Simulation summary

1. BaS2 in Cmce: HSEsol net magnetic moment μ 0.0 Bohr magnetons per atom
2. PdCu₂Sb₂ in P3̄m1: r²SCAN+rVV10 net magnetic moment μ 0.0 Bohr magnetons per atom
3. Mn₇O₈(PO₄) in I4₁/acd: r²SCAN+U net magnetic moment μ 1.5 Bohr magnetons per atom
4. bismuth vanadium tetraoxide in Cmce: r2SCAN net magnetic moment μ 0.0 Bohr magnetons per atom
5. TiIrO₄ in Cmmm: r2SCAN (remark: the magnetic order is undecided) net magnetic moment μ 0.0 Bohr magnetons per atom
6. CoFe₃V₂O₁₀ in P1: r²SCAN+U net magnetic moment μ 0.1 Bohr magnetons per atom
7. M-type CaFe₁₂O₁₉: r²SCAN+U net magnetic moment μ 0.6 Bohr magnetons per atom
8. ZrCo₂Ag in P3: r2SCAN (remark: the magnetic order is undecided) net magnetic moment μ 0.4 Bohr magnetons per atom